- Mn2Co3Ge (P-3m1, trigonal): WC (remark: doubtful: it includes the strain energy of another functional's geometry) heat of formation -0.2 eV atom⁻¹
- NbCo2NiSi5 (P3m1, trigonal), +1.5% uniaxial strain along [1-100]: HSE06 calculated band gap 0.0 eV
- SrMoSe4 (I41/amd, tetragonal): LAK mean atomic volume 34 Å³ per atom
- Al5GaP5As (Pmm2), +4.5% shear strain between [001] and [010]: SCAN+rVV10 effective mass of electrons 0.32 m₀